{"compound": "Cu(111) (clean surface)", "system": "reaction Ru(chd)(CO)3 → RuC8H7O2* + H* + CO* (in which further bonds part too; Ru(chd)(CO)3 = tricarbonyl(1,3-cyclohexadiene)ruthenium), in-plane cell area 0.88 nm², pressure of the gas 10 Pa", "method": "transition-state theory on optB88-vdW//r²SCAN+rVV10", "remark": "r2SCAN+rVV10 missed its lab check on sticking probabilities; a lower, reacted state exists; assumes that the H is carried off; other bonds change too", "log10 of the net rate per site in s⁻¹, ignoring competing reactions (250 °C)": -6.7, "log10 of the net rate per site in s⁻¹, ignoring competing reactions (350 °C)": -5.9, "log10 of the net rate per site in s⁻¹, ignoring competing reactions (450 °C)": -5.3}
{"compound": "bare a-HfO2", "system": "reaction [C2H6N]* + Ru(tmm)(CO)3 → [C2H6N]Ru(tmm)(CO)2* + CO (Ru(tmm)(CO)3 = tricarbonyl(trimethylenemethane)ruthenium) at a full inhibitor layer of (dimethylamino)trimethylsilane (bound by SiMe3(NMe2) → SiC3H9* + C2H6N*; 0.8 per nm²), cell footprint 1.19 nm²", "method": "optB88-vdW//r²SCAN+rVV10", "remark": "not checked against measurements; an unconfirmed saddle; one patch of a glass that a learned potential made", "transition-state energy (relative to the separated reactants) [eV]": 1.12, "activation barrier (from the adsorbed state) [eV]": 2.31}
{"compound": "amorphous SiO2 surface with an OH density of 4.1 nm⁻²", "system": "reaction O-[C3H9Si]* + GaCl3 → O-GaCl2* + [C3H9Si]Cl at a full inhibitor layer of (dimethylamino)trimethylsilane (bound by SiMe3(NMe2) + H* → SiC3H9* + C2H7N; 2.8 per nm²), less one molecule per cell,, in-plane cell area 1.45 nm², pressure of the gas 10 Pa", "method": "transition-state theory on ωB97M-V//r²SCAN+rVV10", "remark": "not checked against measurements; one patch of a glass that a learned potential made; the slab has a lower form; with estimated vibrations", "log10 of the net rate per site in s⁻¹, ignoring competing reactions (150 °C)": -5.5, "log10 of the net rate per site in s⁻¹, ignoring competing reactions (250 °C)": -4.4, "log10 of the net rate per site in s⁻¹, ignoring competing reactions (350 °C)": -3.8}
{"compound": "TiN(111) fully covered by NH groups sitting where the next N atoms would be", "system": "reaction N-H* + RuCp2 → N-Ru(C5H5)* + CpH (RuCp2 = bis(cyclopentadienyl)ruthenium), cell footprint 0.93 nm²", "method": "optB88-vdW//r²SCAN+rVV10", "remark": "not checked against measurements; the gaseous product is hardly bound there", "reaction energy (from the separated reactants to the adsorbed products) [eV]": 1.53}
{"compound": "Ru(0001) with a (2×2) overlayer of 0.25 ML O in hcp hollow sites", "system": "reaction HfCl4 → HfCl3* + Cl* at a full inhibitor layer of aniline (bound by aniline → C6H6N* + ½ H2; 4.0 per nm²), in-plane cell area 1.76 nm², pressure of the gas 10 Pa", "method": "transition-state theory on optB88-vdW//r²SCAN+rVV10", "remark": "not checked against measurements; an inhibitor lifts off the surface, over an unknown barrier; from a constrained structure, not a true saddle; includes a rearrangement of the surface; other bonds change too; the inhibitors move aside, over an unknown barrier; the top may be a constrained point on the way into the layer; with estimated vibrations", "log10 of the reverse rate constant in s⁻¹ (250 °C)": 0.3}
{"compound": "bare W(110)", "system": "reaction Hf(NMe2)4 → C8H23HfN4* + H* (by C-H scission; Hf(NMe2)4 = tetrakis(dimethylamido)hafnium) at a full inhibitor layer of aniline (bound by aniline → C6H6N* + ½ H2; 2.7 per nm²), 1.48 nm² cell", "method": "r²SCAN+rVV10", "remark": "an unconfirmed saddle; the inhibitors move aside, over an unknown barrier", "Bader charge of the reacting W atom at the transition state [e]": 0.19, "Bader charge of the reacting C atom at the transition state [e]": 0.32, "Bader charge of the reacting H atom at the transition state [e]": -0.26}